formula & space group & case & theory & result \\
\hline
fluorite-type PtSn₂ & - & uniaxial strain ε = +3% along [111] & DFT-PBE & theoretical band gap 0.00 eV \\
rhombohedral Ta₂TiB₆ & R3̄m, rhombohedral & - & PET-OMAD-S (machine-learned potential) & volume per atom 8.8 Å3/atom \\